First-principles data

Crystal & Symmetry & Case & Theory & Remark & Isotropic ¹¹⁹Sn hyperfine coupling a [MHz] & Axial ¹¹⁹Sn hyperfine coupling b (A∥ = a + 2b) [MHz] \\
\hline
tetragonal rutile SnO2 & - & Mn_Sn defect, charge +1, spin 2, about C2v symmetry, nucleus: Sn with 6 O at 2.02 to 2.25 Å, 3.94 Å from the atom with the most spin, mean of 2 alike & HSE06 & the isotropic part lacks core polarization & 20.7 & 0.97 \\
wurtzite GaN & P63mc & Fe on Ga's site next to Sn on Ga's site, charge +1, spin 5/2, about Cs symmetry, nucleus: Sn with 4 N at 2.03 to 2.04 Å, part of the defect, 3.24 Å from the atom with the most spin & r²SCAN on HSE06 geometries & the isotropic part lacks core polarization & -25.2 & -2.23 \\
cubic GaP & - & Sn_P defect, charge +1, spin 1, about C3v symmetry, nucleus: Sn with 4 Ga at 2.53 to 2.65 Å, part of the defect and with the most spin & PBEsol on HSE06 geometries & the ground state is unsure; the isotropic part lacks core polarization & 65.9 & 121 \\
monoclinic HfO2 & P21/c & Al on Hf's site next to Sn on Hf's site, charge 0, spin 1/2, about C1 symmetry, nucleus: Sn with 7 O at 2.03 to 2.37 Å, part of the defect, 2.28 Å from the atom with the most spin & DD-PBE0 on HSE06 geometries & a lower, rearranged state exists; the isotropic part lacks core polarization & 77.3 & 4.02 \\